Calculated properties

Task: estimate the DFT-PBE result for the neutral point defect V_Sn (next to 4 Sn) in trigonal tin germanide SnGe (P3m1) (32-site supercell).
Answer: density of states within about 0.4 eV of the Fermi energy 0.291 states/eV per atom

Q: What does DFT-PBEsol give for a neutral N vacancy in Ti3CN2 (I4/mmm) (30-atom cell)?
A: The density of states within about 0.4 eV of the Fermi energy is 0.327 states/eV per atom.

Q: What does optB88-vdW give for a neutral C vacancy in rock-salt NbC (Fm-3m) (54-atom cell)?
A: The density of states within about 0.4 eV of the Fermi energy is 0.400 states/eV per atom.

Q: What does DFT-PBEsol give for Ti2AlN (P63/mmc)?
A: The density of states within about 0.4 eV of the Fermi energy is 0.444 states/eV per atom.

Task: estimate the DFT-r2SCAN result for tetragonal SnWO4 (tin tungstate) (I41md).
Answer: density of states within about 0.4 eV of the Fermi energy 0.500 states/eV per atom

Q: What does DFT-r2SCAN give for the neutral point defect V_Ge in C54 titanium digermanide (36-site supercell)?
A: The density of states within about 0.4 eV of the Fermi energy is 0.439 states/eV per atom.

Task: estimate the DFT-PBE result for Al substituting for Mg (10-fold site) in Mg4GaBi (R-3m) (1 in 16) (remark: doubtful: the cell isn't fully relaxed).
Answer: density of states within about 0.4 eV of the Fermi energy 0.218 states/eV per atom

Task: estimate the DFT (LDA) result for trigonal Ge7C (P3m1) (remark: doubtful).
Answer: density of states within about 0.4 eV of the Fermi energy 0.128 states/eV per atom

Q: What does r²SCAN+D3(BJ)-ATM give for rhombohedral zirconium titanium nitride ZrTi4N5 (R-3m)?
A: The density of states within about 0.4 eV of the Fermi energy is 0.386 states/eV per atom.

Task: estimate the DFT-PBE result for orthorhombic Ag4In3Sn intermetallic (Pmm2).
Answer: density of states within about 0.4 eV of the Fermi energy 0.341 states/eV per atom

Q: What does DFT-r2SCAN give for the neutral point defect V_Ru (next to 3 Pt and 9 Ru) in orthorhombic Ru3Pt intermetallic (Imm2) (36-site supercell)?
A: The density of states within about 0.4 eV of the Fermi energy is 1.062 states/eV per atom.

Task: estimate the DFT-PBEsol result for the neutral point defect V_Ru (site 1 of 2) in hexagonal WMoRu6 intermetallic (P-6m2) (24-site supercell).
Answer: density of states within about 0.4 eV of the Fermi energy 0.992 states/eV per atom

Task: estimate the DFT (LDA) result for the point defect P_Se in trigonal ReMoS3Se (P3m1) (-3% biaxial strain in the (0001) plane, 1/4 doping).
Answer: density of states within about 0.4 eV of the Fermi energy 0.226 states/eV per atom

Task: estimate the DFT-PBE result for W substituting for Ta in CrTaO4 (Cmmm) (1 in 4).
Answer: density of states within about 0.4 eV of the Fermi energy 0.153 states/eV per atom, spin polarisation in the vicinity of the Fermi level 43.35 %, total spin magnetic moment of the cell 12.39 μB and maximum local spin moment 2.947 μB

Task: estimate the DFT-PBEsol result for TaNbRu3Co3 (P4mm).
Answer: density of states within about 0.4 eV of the Fermi energy 1.103 states/eV per atom

Q: What does SCAN give for cubic Li2AgSn intermetallic (F-43m)?
A: The density of states within about 0.4 eV of the Fermi energy is 0.255 states/eV per atom.

Task: estimate the DFT (LDA) result for a neutral Ti vacancy in TiMoS3Se (P3m1) (24-atom cell) (remark: doubtful).
Answer: density of states within about 0.4 eV of the Fermi energy 0.152 states/eV per atom

Task: estimate the DFT-PBEsol result for the neutral point defect V_O (next to 2 Ir and 1 Ti) in orthorhombic tungsten titanium iridium oxide WTiIr2O8 (Immm) (24-site supercell).
Answer: density of states within about 0.4 eV of the Fermi energy 0.385 states/eV per atom

Q: What does DFT (LDA) give for the neutral point defect V_O in tetragonal Cu2Ca3O4Cl2 (I4/mmm) (44-site supercell)?
A: The density of states within about 0.4 eV of the Fermi energy is 0.128 states/eV per atom.

Task: estimate the DFT-PBEsol result for the neutral point defect H_i in tetragonal CuZrSiP (P4/nmm) (32-site supercell).
Answer: density of states within about 0.4 eV of the Fermi energy 0.203 states/eV per atom

Task: estimate the PW91 result for monoclinic NiPtSiGe (P21).
Answer: density of states within about 0.4 eV of the Fermi energy 0.310 states/eV per atom

Q: What does RPBE give for the neutral point defect V_N (next to 6 Hf) in hexagonal Zr2Hf2CN3 (P-6m2) (32-site supercell)?
A: The density of states within about 0.4 eV of the Fermi energy is 0.281 states/eV per atom.

Task: estimate the DFT (LDA) result for the neutral point defect O_i in hexagonal ZrN (zirconium nitride) (P63/mmc) (36-site supercell).
Answer: density of states within about 0.4 eV of the Fermi energy 0.267 states/eV per atom

Task: estimate the DFT-PBEsol result for the neutral point defect V_Ru in cubic TaRu3 intermetallic (Pm-3m) (32-site supercell).
Answer: density of states within about 0.4 eV of the Fermi energy 1.090 states/eV per atom